Within r2SCAN meta-GGA, Pt_Ag in Pd₅AgP (P4/mmm) (1 in every 4 substituted) is found to have a lattice parameter a of 3.924 angstrom, a unit-cell parameter c of 6.913 angstrom, an average of the 12 shortest interatomic distances from the doping site of 2.797 angstrom and a change in average atomic volume of -0.501 %.

Sc₂TeSe (P4/mmm) was studied in DFT-LDA, where its mean density of states in a window of roughly ±0.4 eV centred on E_F equals 0.770 states/eV per atom.